Compound	Symmetry	System	Functional	Remark	Result
TaSn2	P6222	(11-20) surface, 3.6 Å film	r²SCAN	-	N(E) within ~0.2 eV of E_F 0.601 states/eV per atom
ZnMg₂O₃	#65	(010) surface plane, 19.1 Å film	rigid-ion Morse (force field)	-	surface energy γ 1.1 J m⁻²
Al₄Co₂Ru₃Ta	#38	-	PBEsol	-	lattice parameter along the a axis 3.033 Å; b-axis lattice constant 4.179 Å; c 20.60 Å
Y₄CNS₂	#164	neutral v_C defect, 32-atom cell	PBEsol	-	N(E) within ~0.4 eV of E_F 0.353 states/eV per atom
VWRu	P4/nmm	(100) surface, 6.1 Å film	rev-vdW-DF2	-	work function Φ 4.4 eV
Ca₂PN₃	#64	(001) surface plane, 5.6 Å film	LDA	-	electron affinity 2.2 eV
InBiO₃	#62	-	WC	-	computed electronic band gap 2.4 eV
zeta′-GaAg₂	-	-	r2SCAN+rVV10	-	N(E) within ~0.4 eV of E_F 0.304 states/eV per atom
1T-TaS₂	-	Y_Ta defect, 1 in 9	PBEsol	doubtful: it includes the strain energy of another functional's geometry	substitution energy -0.9 eV
RuFe₂CrNb₂	#12	-	r²SCAN	doubtful	net spin moment 0.4 μB per atom
NbTiPb₂O₆	#123	Sn_Pb defect, 1 in 8	LDA	-	N(E) within ~0.4 eV of E_F 0.273 states/eV per atom
In₆Pd₄Sr	#121	Zn_Pd defect, 1 in 12	r2SCAN+SOC	doubtful: it includes the strain energy of another functional's geometry	substitution energy 0.9 eV
Ga₅Mn₂	-	film with its surfaces parallel to the (100) planes, about 9 Å thick	r²SCAN	-	computed electronic band gap 0.0 eV
Pd₂SrS₄	#11	neutral S_Pd defect (site 1 of 2), 28-atom cell, from the pure elements	r²SCAN	-	E_form 2.2 eV
BiSc₂SbTe₆	#8	-	LDA	doubtful: it includes the strain energy of another functional's geometry	E_form -0.7 eV/atom
ZnRh₂B	#63	(110) surface plane, 13.9 Å film	HSE06	-	computed electronic band gap 0.0 eV
BiZr₂Sc	#63	(010) surface plane, 10.4 Å film	PBEsol	-	work function Φ 3.1 eV
LaCrF6	Fm-3m	(001) surface, 4.2 Å film	PBEsol+U	-	net spin moment 0.4 μB per atom
Pd₃YBa₂Sb₄	#21	Pt_Pd defect (4-fold site), 1 in 9	r2SCAN+SOC	doubtful: it includes the strain energy of another functional's geometry	substitution energy 0.1 eV
Pb7S5Se2	P-1	neutral Pb interstitial, 28-atom cell	HISS+SOC	-	computed occupied-unoccupied gap 0.281 eV
YCaBa₂Te₄	#10	Ti_Y defect, 1 in 4	r²SCAN	-	N(E) within ~0.4 eV of E_F 0.305 states/eV per atom; spin polarization around the Fermi energy 12.94 %; total magnetization of the cell 2.256 μ_B; max. atomic spin moment m_s 2.013 μ_B
ZnRu₂V	#225	(110) surface plane, 4.2 Å film	HSE06	-	computed electronic band gap 0.0 eV
AlB2-type YB2	P6/mmm	-	LDA (VWN)	-	N(E) within ~0.4 eV of E_F 0.347 states/eV per atom
Ga₂Co₃Fe	#164	-	MACE-MPA-0 (machine-learned potential)	-	single-crystal elastic constant C44 77.49 GPa; polycrystalline Poisson's ratio ν (Hill average) 0.303
RuMoV	#129	-	PBEsol	-	N(E) within ~0.2 eV of E_F 0.732 states/eV per atom; G_Hill 109.2 GPa; E_Hill 287.5 GPa; single-crystal elastic constant C11 444.8 GPa; single-crystal elastic constant C12 163.8 GPa; single-crystal elastic constant C13 183.6 GPa
LiAuS2	C2/m	(010) surface, 12.4 Å film	HSEsol	-	electron affinity 4.1 eV
SnHgCu₂Se₂S₂	#42	-	HSE06	-	computed electronic band gap 0.6 eV
VCoO₄	#12	-	r²SCAN	-	atomic volume 11 Å^3/atom
Cu₃Sr₂Se₂O₂	#139	neutral Cuᵢ defect, 36-atom cell, from the pure elements	r²SCAN	doubtful: a missing or small moment may come from starting with too little spin, or none	E_form 1.4 eV
epsilon-Ti2N	P42/mnm	(110) surface, 3.5 Å film	PBEsol	-	work function Φ 3.8 eV
SrBaNCl	#160	-	HSE12s	-	computed direct band gap 2.496 eV
KRb₂OCl	#63	neutral Liᵢ defect, 30-atom cell, from the pure elements	SOGGA	doubtful: it includes the strain energy of another functional's geometry	E_form 0.2 eV